Calculated properties

Crystal  Space group  Method  ΔEf [eV per atom]  experiment
BaCaFe4O7  Cc  r²SCAN+U  -2.1  -
SiO2  I-42d  r²SCAN  -3.0  SiO2 (phase not stated): formation enthalpy -911 kJ/mol, or -3.15 eV/atom